Simulation summary

[transition-state theory on r2SCAN+rVV10] bare Cu(111), HfCl4 adsorbed on a full inhibitor layer of butylamine (bound by BuNH2 → C4H10N* + ½ H2; 6.1 per nm²), 1.48 nm² cell, gas at 10 Pa (remark: not checked against measurements; with estimated vibrations): log10 of the equilibrium fractional coverage by the intact molecule, ignoring reactions (250 °C) = -10.6
[transition-state theory on HSE06-D3(BJ)//r2SCAN+rVV10] methylated amorphous SiO2 (a model of SiOCH), with 2.8 Si-CH3 and 1.4 OH per nm², hydridodimethylaluminium adsorbed, 1.45 nm² cell, gas at 10 Pa (remark: not checked against measurements; one patch of a glass that a learned potential made; the slab may have a lower form): log10 of the equilibrium fractional coverage by the intact molecule, ignoring reactions (250 °C) = -3.2
[transition-state theory on rev-vdW-DF2//r2SCAN+rVV10] pristine Mo(110), HfCl4 adsorbed on a full inhibitor layer of 3-hexyne (bound by hexyne → C6H9* + ½ H2; 3.3 per nm²), supercell area 1.54 nm², p_gas = 10 Pa (remark: not checked against measurements; with estimated vibrations): log10 of the equilibrium fractional coverage by the intact molecule, ignoring reactions (250 °C) = -9.4
[transition-state theory on optB88-vdW//r2SCAN+rVV10] TiN (100), bare, octylphosphonic acid adsorbed, supercell area 1.78 nm², p_gas = 10 Pa (remark: not checked against measurements; crowded by its periodic images; the adsorbed molecule has all but reacted): log10 of the equilibrium fractional coverage by the intact molecule, ignoring reactions (250 °C) = -0.1
[transition-state theory on ωB97M-V//r2SCAN+rVV10] amorphous Al2O3 surface bearing 7.2 OH groups per nm², bis(tert-butylimido)bis(dimethylamido)molybdenum adsorbed on a full inhibitor layer of acetylacetone (enol) (bound by Hacac + OH* → C5H7O2* + H2O; 3.6 per nm²), less one molecule per cell,, supercell area 1.11 nm², p_gas = 10 Pa (remark: not checked against measurements; crowded by its periodic images; one patch of a glass that a learned potential made; the slab has a lower form; with estimated vibrations): log10 of the equilibrium fractional coverage by the intact molecule, ignoring reactions (250 °C) = -4.7
[transition-state theory on rev-vdW-DF2//r2SCAN+rVV10] amorphous HfO2 surface bearing 6.7 OH groups per nm², H2O adsorbed on a full inhibitor layer of pyrrole (bound by pyrrole + OH* → C4H4N* + H2O; 3.3 per nm²), supercell area 1.19 nm², p_gas = 10 Pa (remark: r2SCAN+rVV10 missed its lab check on layers' densities and losses; one patch of a glass that a learned potential made): log10 of the equilibrium fractional coverage by the intact molecule, ignoring reactions (250 °C) = -3.8
[transition-state theory on optB88-vdW//r2SCAN+rVV10] bare Ru(0001), tetrakis(ethylmethylamido)hafnium adsorbed on a full inhibitor layer of pyridine (bound by pyridine → pyridine*; 2.5 per nm²), less one molecule per cell,, 1.57 nm² cell, gas at 10 Pa (remark: not checked against measurements; with estimated vibrations): log10 of the equilibrium fractional coverage by the intact molecule, ignoring reactions (250 °C) = -3.7
[transition-state theory on r2SCAN+rVV10] bare Pt(111), bis(tert-butylimido)bis(dimethylamido)molybdenum adsorbed, 1.07 nm² cell, gas at 10 Pa (remark: its electronic state is in doubt): log10 of the equilibrium fractional coverage by the intact molecule, ignoring reactions (250 °C) = 0.0
[transition-state theory on ωB97M-V//r2SCAN+rVV10] amorphous Si3N4, surface groups: 4.3 NH2/nm² + 4.3 NH/nm², tricarbonyl(trimethylenemethane)ruthenium adsorbed on a full inhibitor layer of methanesulfonic acid (bound by MeSO3H + NH2* → CH3SO3* + NH3; 3.4 per nm²), supercell area 1.16 nm², p_gas = 10 Pa (remark: not checked against measurements; one patch of a glass that a learned potential made; the slab has a lower form; with estimated vibrations): log10 of the equilibrium fractional coverage by the intact molecule, ignoring reactions (250 °C) = -7.3
[transition-state theory on r2SCAN+rVV10] pristine W(110), MoF6 adsorbed on a full inhibitor layer of acetylacetone (enol) (bound by Hacac → C5H7O2* + ½ H2; 2.7 per nm²), less one molecule per cell,, supercell area 1.48 nm², p_gas = 10 Pa (remark: not checked against measurements; with estimated vibrations): log10 of the equilibrium fractional coverage by the intact molecule, ignoring reactions (400 °C) = 0.0
[transition-state theory on HSE06-D3(BJ)//r2SCAN+rVV10] H-passivated Ge(100)-2×1 with each dimer atom bonded to one H, GeCl4 adsorbed, supercell area 1.28 nm², p_gas = 10 Pa (remark: not checked against measurements): log10 of the equilibrium fractional coverage by the intact molecule, ignoring reactions (250 °C) = -7.5
[transition-state theory on rev-vdW-DF2//r2SCAN+rVV10] H/Co(0001) (θ = 1 ML, fcc hollows), (dimethylamino)trimethylsilane adsorbed, supercell area 0.84 nm², p_gas = 10 Pa (remark: not checked against measurements; another reaction may be faster): log10 of the equilibrium fractional coverage by the intact molecule, ignoring reactions (250 °C) = -7.7